Calculated properties

## tetragonal InPdHf₂ [P4/mmm, #123]
DFT-r2SCAN results
E_form: -0.41 eV per atom

## tetragonal Pd₅MgTe [P4/mmm, #123]
PET-OMat-S (machine-learned potential) results
E_form: -0.46 eV per atom